First-principles data

Task: estimate the r²SCAN result for SrCO3 in P213, No. 198.
Answer: calculated band gap 5.25 eV

Task: estimate the G0W0 with spin-orbit coupling result for ordered Cs0.2Rb0.8F in R-3m, No. 166.
Answer: calculated band gap 9.49 eV

Task: estimate the GGA-PBE result for La3Ce4O10Te2 in I4mm.
Answer: calculated band gap 0.00 eV

Task: estimate the GW (G0W0@r2SCAN) result for K3Au(N3)2 in P-3m1, No. 164 (start: r²SCAN).
Answer: calculated band gap 4.53 eV